Within HSE06, Pd_C in diamond (C) (charge -2, spin 1, about C3v symmetry, nucleus: C with 4 C at 1.52 to 1.55 Å, 4.0 Å from the atom with the most spin, mean of 3 alike) is found to have an A(¹³C) principal value (smallest in magnitude) of 9.68 MHz, an intermediate-magnitude principal value of the ¹³C hyperfine tensor of 9.78 MHz, a largest-magnitude principal component of the carbon-13 HFC tensor of 12.6 MHz and a core-polarization correction to the ¹³C Fermi-contact hyperfine coupling of -0.70 MHz.
Within RPBE on r2SCAN geometries, an Bi atom occupying an Ta site in amorphous Ni50Ta50 (mean value over the sites sampled) (remark: not checked against measurements; a learned potential made the glass; only 2 sites gave a value) is found to have a substitution energy relative to bulk Bi and bulk Ta of 1.56 eV.